Q: What does HISS give for ruthenium substituting for titanium ($\mathrm{Ru_{Ti}}$) in rutile TiO$_{2}$ (total magnetic moment 2 μB for q = +2 and 3 μB for q = +1) (remark: depends on the cell's size; the host itself traps this carrier about as well; this method missed its lab check)?
A: The transition level ε(2+/+) measured from the VBM is 0.51 eV and the transition level ε(2+/+) measured down from the CBM is 3.65 eV.

Task: estimate the PBEsol result for the band of the twist of CH2 bonded to two Mo and O (one mode per cell) at the reacting site after the step OMe* → H2C=O* + H* (earlier: OMe is adsorbed alone) on Mo(110) (clean) (1.1 nm² supercell) (remark: not checked against measurements; the product may have lower forms).
Answer: IR band intensity per simulation cell (electric field along the surface normal) 0.1 km/mol

Q: What does DLPNO-CCSD(T)/CBS//B3LYP-D4 plus ωB97M-V/SMD solvation give for the aqueous etch step in which F⁻ breaks the Si-O bond of Si(OH)$_{3}$-OH (no extra explicit H2O, [etchant] = 1 M, associative mechanism) (remark: this method missed its lab check; with so few waters the separated reactants lie too high, so the etchant seems too reactive)?
A: The reactant-complex free energy at 25 °C, referenced to the free reactants is -39.8 kJ mol⁻¹, the G$_{rel}$ of the 1st TS (forming Si–F bond, 25 °C, zero at separated reactants) is -24.0 kJ mol⁻¹, the Gibbs free energy of the intermediate (adduct) relative to the separated reactants at 25 °C is -52.4 kJ mol⁻¹, the ΔG‡ of the second TS (Si–O scission with H transfer, 25 °C) measured from the separated reactants is 9.9 kJ mol⁻¹ and the Gibbs free energy change from the separated reactants to the product complex at 25 °C is -47.7 kJ mol⁻¹.

Q: What does ωB97M-V/SMD//B3LYP-D4 with 12 explicit outer waters give for the aqueous speciation reaction [Hf(C$_{6}$H$_{4}$O$_{2}$)(OH)$_{2}$(H$_{2}$O)$_{2}$] + C$_{6}$H$_{6}$O$_{2}$ = [Hf(C$_{6}$H$_{4}$O$_{2}$)$_{2}$(H$_{2}$O)$_{3}$] + H$_{2}$O (ligand, in any protonation state: catecholate) (remark: not checked against measurements, and ωB97M-V/SMD's mean absolute error on binding constants is 2.5 log units)?
A: The base-10 logarithm of the equilibrium constant at 25 °C is 6.9 and the ΔG°_rxn(25 °C) is -39.5 kJ mol⁻¹.

Task: estimate the rev-vdW-DF2 result for the CH$_{3}$CCH$_{2}$ adsorbate on the Si/Ti-terminated Ti$_{5}$Si$_{3}$(0001) facet (remark: the program warned about an electronic state; some starts fell apart, so it may be short-lived).
Answer: net Bader charge of the adsorbate -1.35 e, Δφ on adsorption at 1.44 nm² per adsorbate -0.40 eV and highest adsorbate normal-mode frequency (harmonic approximation) 2979 cm⁻¹

Q: What does r2SCAN+rVV10 on rescaled rev-vdW-DF2 geometries give for Ag in place of one Mo atom 1.2 Å below the Si-terminated hexagonal MoSi2(10-11) surface (Ag relaxes off the site) (remark: the same calculation in rev-vdW-DF2 missed its lab check on pure metals)?
A: The substitution energy E$_{sub}$ (Ag on the Mo site, elemental solid reference states) is 2.19 eV and the ΔE$_{seg}$ (this site minus the equivalent site at 4.6 Å depth) is -1.53 eV.

Task: estimate the ωB97X-D3(BJ) result for the gas-phase proton-transfer reaction Rh(CH$_{3}$O)$_{2}$Cl + CH$_{3}$OH → Rh(CH$_{3}$O)$_{3}$ + HCl.
Answer: ΔS‡ (298 K, 1 bar, singlet path, vs. separated reactants) -170.3 J/(mol K) and ZPE(TS) − ΣZPE(isolated reactants) for the singlet path -7.6 kJ mol⁻¹

Q: What does detailed balance with unit sticking on rev-vdW-DF2 give for surface-bound CH$_{3}$C(CH$_{3}$)NH on aluminum-terminated Ni$_{2}$Al$_{3}$(10$\bar{1}$1) (remark: this method missed its lab check on binding energies)?
A: The log10 of the desorption rate constant in s⁻¹ at 200 °C is -5.4, the log10 of the desorption rate constant in s⁻¹ at 300 °C is -1.2 and the log10 of the desorption rate constant in s⁻¹ at 400 °C is 1.7.

Q: What does PBEsol ΔSCF on HSE06 geometries give for a Zr atom (bonded to 7 O at 1.99 to 2.62 Å; 3.3 Å from the defect's centre; 1.5 Å into the orthorhombic Hf0.5Zr0.5O2 from the interface) at an O vacancy with added N (charge +5; 1.0 Å into the amorphous SiO2 from the interface) in a stack of (100)-oriented orthorhombic Hf$_{0.5}$Zr$_{0.5}$O$_{2}$ on amorphous SiO$_{2}$ (remark: atoms' shifts narrowly missed their lab check; one small model of the interface; the alloy is an ordered stand-in; includes a wider rearrangement of the stack; atoms move off their sites; the passivant doesn't stay bonded at the defect; a final state kept from drawing electrons into an empty level)?
A: The Zr 3d CLS referenced to the mean line inside the orthorhombic Hf$_{0.5}$Zr$_{0.5}$O$_{2}$ without the defect is 1.28 eV, the initial-state contribution to the Zr 3d core-level shift, referenced to the mean line in defect-free orthorhombic Hf$_{0.5}$Zr$_{0.5}$O$_{2}$ is 1.30 eV and the final-state relaxation contribution to the Zr 3d binding energy shift relative to the average for atoms inside pristine orthorhombic Hf$_{0.5}$Zr$_{0.5}$O$_{2}$ is -0.02 eV.

Task: estimate the HSE06-D3(BJ)//r2SCAN+rVV10 result for the reaction H* + H* → H2(g) (recombinative desorption) at two top atoms that face each other across a trough (Ga-H and N-H) on otherwise uncovered (10$\bar{1}$0) surface of GaN (surface cell area 1.32 nm²) (remark: not checked against measurements).
Answer: net reaction energy to the desorbed, separated products 1.52 eV, reaction energy, final state = products on the surface before desorption 1.34 eV and product desorption energy 0.19 eV

Task: estimate the HSE06 result for the carbon-vacancy pair ($\mathrm{C_{P}}$–$\mathrm{V_{P}}$) in zinc-blende InP (space group No. 216) (lowest-energy configuration for each charge state).
Answer: defect relaxation volume for q = 0 -30.2 Å^3, lower bound over defect orientations of the formation energy change per unit tensile biaxial strain in the (001) plane, defect charge 0 85 meV/%, largest (most positive or least negative) strain derivative of the formation energy among defect orientations, (001) biaxial tension, q = 0 166 meV/%, lowest slope of formation energy vs. tensile strain among defect orientations, uniaxial stress along [110], charge 0 26 meV/% and maximum ∂E$_{form}$/∂ε over orientations, uniaxial tension along [110] with lateral relaxation, charge state 0 126 meV/%

Task: estimate the r2SCAN+rVV10//rev-vdW-DF2 result for breakdown of Hf(NH$_{3}$)F already adsorbed on Hf/N-terminated HfN(100) into HfF* and NH$_{3}$* (remark: this method puts whole depositions too far uphill).
Answer: energy of reaction with all species adsorbed separately 0.02 eV

Task: estimate the r2SCAN result for an NbOI2-type monolayer of HfOF2 (relaxed from a polar start) (remark: not checked against measurements; it has no polar well).
Answer: valence band maximum with respect to the top-surface vacuum level -7.064 eV and E$_{CBM}$ − E$_{vac}$ (top side) -2.852 eV

Task: estimate the ωB97X-D3(BJ) result for the transition state of the gas-phase protolysis Ni(EtCp)2 + N2H4 → Ni(NH2NH)(EtCp) + EtCpH (singlet path; EtCpH: 1-ethylcyclopentadiene).
Answer: unsigned imaginary frequency ν$_{i}$ 912 cm⁻¹ and net Hirshfeld charge on the first reactant moiety 0.03 e

Task: estimate the r2SCAN result for Ga at the Cu/TaN coincidence phase boundary, (111) plane of Cu against the Ta-terminated (0001) plane of WC-type TaN (Cu-site substitutional solute 1.1 Å off the interface plane, 1 solute per 0.66 nm², 4:3 surface-cell ratio, 30° in-plane rotation, TaN under -0.6% and -0.6% strain) (remark: not checked against measurements; an idealized interface, with no sites tried inside the TaN).
Answer: ΔE$_{seg}$ (bulk Cu substitutional reference, negative = exothermic segregation) -0.24 eV

Task: estimate the LAK on r2SCAN geometries result for an In atom (neighbours O at 2.07, 2.09, 2.14, 2.15 and 2.46 Å; nearest metal In at 3.27 Å; 4.1 Å from the defect) at an O vacancy with one H 3.0 Å away (charge 0; as H on metal; the missing O was bonded to 2 Ga and 1 Zn; the metals nearest to the vacant site are Zn at 2.1 Å, In at 2.1 Å, In at 2.5 Å, Ga at 3.2 Å and Ga at 3.6 Å) in a-In–Ga–Zn–O with cation ratio In:Ga:Zn = 2:3:1 (remark: a learned potential made the glass; this form is never the stable one in HSE06).
Answer: s-orbital spin population in the atom's PAW sphere 0.003 electrons, p-orbital spin population in the atom's PAW sphere -0.001 electrons and spin-up minus spin-down d occupation in the atom's PAW sphere 0.000 electrons

Q: What does PBE0-D3(BJ)/SMD//B3LYP-D4 with 12 explicit outer waters give for the aqueous reduction reaction [TeOF$_{5}$(OH)]²⁻ + 2 H⁺ + 2 e⁻ ⟶ [TeF$_{5}$(OH)]²⁻ + H$_{2}$O (remark: the method's mean absolute error on like measurements is 0.19 V)?
A: The standard electrode potential relative to the standard hydrogen electrode (SHE) is 1.45 V.

Task: estimate the HSE06 on r2SCAN geometries result for cubic In$_{2}$O$_{3}$ (Ia-3) doped with 1.9×10²¹ cm⁻³ B (6.25% of the In sites) (periodically repeated neutral dopants, site with 6 O neighbors and point symmetry 1, r2SCAN lattice constants of the pristine host, no SOC) (remark: not checked against measurements; another form is close in energy, and other methods may prefer it).
Answer: doping-induced shift of the lowest sublevel of the split valence band edge -0.042 eV, spectral weight of the lowest sublevel of the split valence band edge 12 %, doping-induced shift of the second-lowest sublevel of the split valence band edge 0.069 eV, second-lowest-sublevel spectral weight of the split valence band edge E$_{v}$ 39 %, doping-induced shift of the third-lowest split valence band edge level 0.231 eV and spectral weight of the third-lowest split valence-band-edge level 10 %

Q: What does rev-vdW-DF2 give for the surface reaction cyclo[CCCH$_{2}$CHCHCHCHCH](ads) → cyclo[CCCH$_{2}$CHCCHCHCH](ads) + H(ads) on Rh(100)?
A: The d(C–H) at the transition state for the bond being cleaved is 1.62 Å, the transition-state imaginary-mode wavenumber with immobile slab atoms, sign dropped is 805 cm⁻¹, the q$_{ads}$(TS), net Bader charge is -0.51 e and the E$_{ZPE}$(TS) − E$_{ZPE}$(IS) is -0.15 eV.

Task: estimate the PBEsol on rescaled r2SCAN geometries result for the C-O interstitial pair in W (space group No. 229) (108-site supercell, pair separation 2.24 Å, 1 common host neighbor, C coordinated by 4 W and O by 4 W) (remark: not checked against measurements; the interaction reaches far, so further shells and periodic images may matter).
Answer: binding energy of the complex (positive if association is favoured) -0.722 eV

Q: What does r2SCAN+rVV10 give for the reaction In(NMe3)* + 3 F* → In vacancy + InF3(NMe3)(g) at a top In atom (originally bonded to 3 O and 3 F) on fluorinated In$_{2}$O$_{3}$(111) surface of the bixbyite phase at a F coverage of 3.4 nm⁻² (surface unit cell of 1.78 nm²) (remark: not checked against measurements; a state may be metastable)?
A: The energy to desorb the etch product is 5.70 eV.

Q: What does r2SCAN+rVV10 give for monolayer PbSnSeTe in the SnS structure (Sn, Te above, Pb, Se below) (structure relaxed starting from a polar configuration) (remark: not checked against measurements)?
A: The lattice parameter (armchair) is 4.478 Å, the in-plane lattice constant along zigzag is 4.440 Å, the distance between the top and bottom atomic planes is 2.96 Å, the polar metal displacement (armchair direction) is 0.137 Å, the in-plane 2D electric polarization is 124 pC/m and the electrostatic potential difference (top vacuum minus bottom vacuum) is -0.525 V.

Task: estimate the r2SCAN+rVV10 result for the reaction PH3(g) → PH2* + H* (dissociative adsorption) at two top atoms that face each other across a trough (bare Si and bare Si) on otherwise hydrogen-terminated Si(110) surface (surface cell area 1.25 nm²) (remark: not checked against measurements).
Answer: E$_{ads}$ before reaction (negative = bound) -0.97 eV and overall reaction energy, from the separated reactants to the product -2.50 eV

Q: What does r2SCAN give for the Al PKA in AlN (space group No. 186) (wurtzite phase, 106 eV PKA bonded to 4 N, 192 atoms, T = 0 K, launched ~3° off [000$\bar{1}$] and 69° off the vector to a bonded neighbor, aimed to miss the N atom 3.1 Å ahead by 0.2 Å, one MD run) (remark: not checked against measurements)?
A: The stored energy of the relaxed damage is 11.96 eV.